DFT results

| compound | symmetry | functional | result |
|---|---|---|---|
| YMn6Si6 | P6/mmm | DFT-r2SCAN | Bader volume averaged over Y sites 13.2 Å^3; Bader volume averaged over Mn sites 11.4 Å^3; Bader volume averaged over Si sites 15.5 Å^3 |
| Rb2K3NaBr6 | C2/m | r2SCAN+rVV10 | Bader volume averaged over Rb sites 28.4 Å^3; Bader volume averaged over K sites 22.2 Å^3; Bader volume averaged over Na sites 10.9 Å^3; Bader volume averaged over Br sites 47.8 Å^3 |
| Gd3(SeO3)4F | P63mc | DFT-r2SCAN | Bader volume averaged over Gd sites 13.8 Å^3; Bader volume averaged over Se sites 18.2 Å^3; Bader volume averaged over O sites 14.8 Å^3; Bader volume averaged over F sites 12.7 Å^3 |
| UTcC2 | Pnma | DFT-r2SCAN | Bader volume averaged over U sites 15.8 Å^3; Bader volume averaged over Tc sites 12.9 Å^3; Bader volume averaged over C sites 10.2 Å^3 |